Calculated properties

Calculations on Sc4SiTe3 (01-18) (space group R-3m) with r²SCAN yield a work function Φ of 3.5 eV.
With r²SCAN+rVV10, we obtain for La3OZn (111) (space group Pm-3m) a work function Φ of 3.2 eV.
With r²SCAN, we obtain for CeO5V2 (201) (space group Pbam) a work function Φ of 3.5 eV.
With r²SCAN, we obtain for the (001) surface of Zr4AsTe5 (space group C2/m) a work function Φ of 5.0 eV.
Calculations on the (001) surface of ScGeO (space group P4/nmm) with r²SCAN yield a work function Φ of 5.0 eV.
With r²SCAN, we obtain for Mo4Ru (10-10) (space group R-3m) a work function Φ of 4.2 eV.
Calculations on the (01-13) surface of Ba3Pt2Zn2As4 (space group P-3m1) with r²SCAN yield a work function Φ of 3.5 eV.
With r²SCAN, we obtain for Dy5P4S (310) (space group I4/m) a work function Φ of 3.4 eV.
With r²SCAN, we obtain for AlCo2Fe2 (01-15) (space group R-3m) a work function Φ of 4.8 eV.
Calculations on Bi2GaIn (102) (space group I-42d) with PBEsol yield a work function Φ of 4.1 eV.
Calculations on KPb4S5 (001) (space group I4/m) with r²SCAN+rVV10 yield a work function Φ of 4.6 eV.
Calculations on Cd5Na7 (201) (space group C2/m) with r²SCAN+rVV10 yield a work function Φ of 2.6 eV.